r²SCAN run on Cd24Zn7VO32 (Cm) finished: net magnetic moment = 0.0 μB/atom